Computed values

3C-CSi, B_Si-Al_Si complex, 3C polytype, charge -1, spin 1/2, about Cs symmetry | HSE06 | total net spin on aluminum atoms: 0.06 electrons | total net spin on boron atoms: 0.01 electrons | total net spin on carbon atoms: 0.89 electrons | total net spin on silicon atoms: 0.04 electrons
sapphire (Al2O3), F_O-C_Al complex, charge +3, spin 1/2, about C1 symmetry | PBEsol on HSE06 geometries | total net spin on aluminum atoms: -0.01 electrons | total net spin on carbon atoms: 0.00 electrons | total net spin on fluorine atoms: 0.00 electrons | total net spin on oxygen atoms: 1.01 electrons
hexagonal La2O3, V_O-Al_La complex, charge -2, spin 1, on the O site with 4 La at a mean 2.39 Å, about C1 symmetry | HSE06 (remark: the ground state is unsure; probably depends on the cell's size) | total net spin on aluminum atoms: 0.01 electrons | total net spin on lanthanum atoms: 1.14 electrons | total net spin on oxygen atoms: 0.85 electrons
AlN, Sc_Al-Li_Al complex, charge 0, spin 1, about Cs symmetry | r²SCAN on HSE06 geometries | total net spin on aluminum atoms: 0.00 electrons | total net spin on lithium atoms: 0.06 electrons | total net spin on nitrogen atoms: 1.93 electrons | total net spin on scandium atoms: 0.01 electrons
α-quartz SiO2 in P3221, Al on Si's site next to interstitial Na, charge -1, spin 1/2, about C1 symmetry | r²SCAN on HSE06 geometries (remark: this charge is never the stable one) | total net spin on aluminum atoms: 0.00 electrons | total net spin on sodium atoms: 0.00 electrons | total net spin on oxygen atoms: 0.43 electrons | total net spin on silicon atoms: 0.56 electrons
HfO4Zr in Pc, W_Hf-Al_Hf complex, polar orthorhombic phase, Hf and Zr in alternate (001) planes, charge -1, spin 1, about C1 symmetry | DD-PBE0 on HSE06 geometries | total net spin on aluminum atoms: 0.00 electrons | total net spin on hafnium atoms: 0.02 electrons | total net spin on oxygen atoms: 0.41 electrons | total net spin on tungsten atoms: 1.50 electrons | total net spin on zirconium atoms: 0.06 electrons
rutile O2Sn in P42/mnm, Al_Sn-Al_Sn complex, charge -1, spin 1/2, about Cs symmetry | r²SCAN on HSE06 geometries | total net spin on aluminum atoms: -0.01 electrons | total net spin on oxygen atoms: 1.03 electrons | total net spin on tin atoms: -0.01 electrons
baddeleyite-type HfO2, S_O-Al_Hf complex, charge 0, spin 1/2, on the O site with 3 Hf at a mean 2.08 Å, about C1 symmetry | PBEsol on HSE06 geometries (remark: this charge is never the stable one) | total net spin on aluminum atoms: 0.00 electrons | total net spin on hafnium atoms: 0.06 electrons | total net spin on oxygen atoms: 0.50 electrons | total net spin on sulfur atoms: 0.44 electrons
C in Fd-3m, V_C-Al_C complex, charge -1, spin 1, about D3d symmetry | DD-PBE0 on HSE06 geometries | total net spin on aluminum atoms: 0.05 electrons | total net spin on carbon atoms: 1.95 electrons
ZrSiO4 in I41/amd, Al on Si's site next to a vacancy of O, charge +2, spin 1/2, about C1 symmetry | r²SCAN on HSE06 geometries | total net spin on aluminum atoms: 0.00 electrons | total net spin on oxygen atoms: 1.02 electrons | total net spin on silicon atoms: 0.00 electrons | total net spin on zirconium atoms: -0.02 electrons